DFT results

RPBE on r2SCAN+rVV10 geometries run on ferroelectric Pca2_1 Hf0.5Zr0.5O2(001) film sandwiched between W(110) electrodes under short-circuit conditions, 8 cation planes thick, ordered alloy, bcc W strained to fit the film, abrupt single-domain model, polarization counted from cubic fluorite, with 1/2 H added for each outermost cation at its top interface, polarized toward the top interface (remark: not checked against measurements; includes any change in the interface's reconstruction) finished: energy change from the stoichiometric interface (relative to H2 at 0 K, uncorrected) = -0.39 eV per H added
PBEsol with a finer k-mesh on r2SCAN+rVV10 geometries run on Pt(111)/w-Al0.67Sc0.33N(0001)/Pt(111) capacitor in short circuit, 8 cation planes thick, ordered alloy with zigzag chains of the rarer cation, fcc Pt strained to fit the film, abrupt single-domain model, with 1/3 H added for each outermost cation at its top interface, polarized toward the top interface (remark: not checked against measurements; includes any change in the interface's reconstruction) finished: energy change from the stoichiometric interface (relative to H2 at 0 K, uncorrected) = -0.28 eV per H added
RPBE on r2SCAN+rVV10 geometries run on a shorted capacitor of polar (Pca21) Hf0.5Zr0.5O2 (001) between Mo(110) electrodes, 8 cation planes thick, ordered alloy, bcc Mo strained to fit the film, abrupt single-domain model, polarization counted from cubic fluorite, with 1/2 H added for each outermost cation at its top interface, polarized toward the top interface (remark: not checked against measurements; includes any change in the interface's reconstruction) finished: energy change from the stoichiometric interface (relative to H2 at 0 K, uncorrected) = -0.48 eV per H added
r2SCAN+rVV10 run on Al(111)/w-Al0.67Sc0.33N(0001)/Al(111) capacitor in short circuit, 8 cation planes thick, ordered alloy with zigzag chains of the rarer cation, fcc Al strained to fit the film, abrupt single-domain model, with 1/3 H added for each outermost cation at its top interface, polarized toward the top interface (remark: not checked against measurements; an electrode reconstructed; an electrode reconstructed in the reference capacitor; includes any change in the interface's reconstruction) finished: energy change from the stoichiometric interface (relative to H2 at 0 K, uncorrected) = -0.12 eV per H added